Compound; Symmetry; System; Theory; Remark; Result; experimental value
RbLaO2; R-3m; -; PBE+D3; doubtful; reciprocal of the direction-averaged inverse hole effective mass 1.305 m_0; -
Ag2CdSiSe4; Ama2; -; GGA-PBE; -; enthalpy of formation -0.35 eV per atom; -
Sc3Ga2N5; I4/mmm; +2.4% biaxial strain in the (001) plane; GGA-PBE; -; strain perpendicular to the (001) plane -1.827 %; -
Ru2RhPt; P3m1; -3.6% uniaxial strain along [1-100]; GGA-PBEsol; doubtful: the k-mesh, or the interpolation on it, may be too coarse; density of states within about 0.2 eV of the Fermi energy 1.180 states/eV per atom; -
Al5As4Sb; I-4m2; -1% biaxial strain in the (001) plane; GGA-PBEsol; doubtful; one-third of the trace of the high-frequency dielectric tensor 10.20; -
Mo2CoNiSi2; #166; +1% biaxial strain in the (0001) plane; GGA-PBEsol; -; average volume per atom 14.3 A^3/atom; -
Ca4SbB3O10; #8; -; GGA-PBE; doubtful; reciprocal of the direction-averaged inverse hole effective mass 6.602 m_0; -
chromium metal; #229; -; SevenNet-l3i5 (machine-learned potential); -; bulk modulus K 256 GPa; bulk modulus = 160 GPa (298 K)